Computed values

Task: estimate the SOGGA result for a sheet of BiSb2GaSe6.
Answer: ionization potential (IP) 5.21 eV

Q: What does TM give for the (11-20) facet of NaS2Sc (No. 166) (d_slab = 7.4 Å)?
A: The calculated electronic band gap is 2.24 eV.

Task: estimate the DFT (LDA) result for SbSe (No. 12).
Answer: calculated electronic band gap 0.00 eV

Q: What does rVV10 give for I2NbSSe (No. 2)?
A: The calculated electronic band gap is 1.13 eV.

Task: estimate the AM05 result for In substituting for Al (next to 4 Al, 2 Nb and 6 Ti) in Ti2NbAl3 (Cmmm) (1 in 18) (remark: doubtful: it includes the strain energy of another functional's geometry).
Answer: energy of substitution 0.57 eV

Q: What does TM give for CuMg3S2Te2 (No. 5) (remark: doubtful: it includes the strain energy of another functional's geometry)?
A: The formation energy per atom is -0.77 eV/atom.

Q: What does PBEsol+DMFT give for a Va(O)^{0} center (site 2 of 4) in IrO8V2W (No. 44) (36-atom host supercell)?
A: The largest local d moment surviving at long times in the paramagnet is 1.975 Bohr magnetons and the largest instantaneous d-shell moment m_inst is 2.289 Bohr magnetons.

Q: What does DFT (LDA) give for a neutral O interstitial in CaSiF6 (R-3) (32-atom cell, from the pure elements) (remark: doubtful: it includes the strain energy of another functional's geometry)?
A: The ΔEf is 2.07 eV.

Q: What does DFT (PBEsol) give for As4HfNbTi4Zr2 (No. 38)?
A: The formation energy per atom is -0.95 eV/atom.

Task: estimate the r2SCAN+rVV10+SOC result for a Zn(Si) center in AgCuSi2Sr (No. 119) (1 out of 10) (remark: doubtful: it includes the strain energy of another functional's geometry).
Answer: energy of substitution 0.57 eV

Q: What does DFT (PBEsol) give for the (11-20) facet of Ga3PdSr2 (No. 187) (d_slab = 4.3 Å)?
A: The specific surface energy is 0.89 J m⁻².

Task: estimate the DFT (LDA) result for Co3Cu2Ni2Ru (No. 2).
Answer: net magnetic moment μ 0.71 μB per atom